Calculated properties

DFT-PBEsol run on tetragonal Cu₃MgPdV₃ (P4mm, No. 99) finished: average volume per atom = 13.2 Å3/atom
EAM (force field) run on monoclinic CoFeNiPt (Pm, No. 6) finished: bulk modulus B = 178 GPa
DFT-PBE run on shandite-type Co₃S₂Sn₂, biaxially strained by +4.5% in the (101̄0) plane, cell otherwise fixed finished: nearest-neighbor distance averaged over all atoms = 2.344 Å, shortest center-to-vertex distance in the Sn coordination polyhedron = 2.725 Å, distance from tin to the furthest atom in its first coordination sphere = 3.086 Å
MACE-MPA-0 (machine-learned potential) run on orthorhombic AgAu₂Co (Pmm2, No. 25), biaxial ε_∥ = +0.5%, (001) plane finished: elastic strain energy = 0.373 meV per atom, avg. in-plane stress (+ = tension) = 0.726 GPa
SevenNet-0 (machine-learned potential) run on orthorhombic CoFe₂Ni₄Pd (Pmmm, No. 47) finished: average volume per atom = 11.7 Å3/atom
DFT-PBEsol run on KMnH3 (Pm-3m), no spin finished: unit-cell edge length a = 3.615 Å, density ρ = 3.412 g/cm3, nearest-neighbor distance averaged over all atoms = 1.957 Å
DFT (r2SCAN) run on rhombohedral B₆CoO₁₂Sr₂ (R3̄, No. 148) finished: magnetic moment per atom = 0.14 μB per atom
DFT (r2SCAN) run on monoclinic C₅Mo₆ (C2/m, No. 12) finished: near-Fermi-level density of states (DOS, window half-width ≈ 0.4 eV) = 0.418 states/eV per atom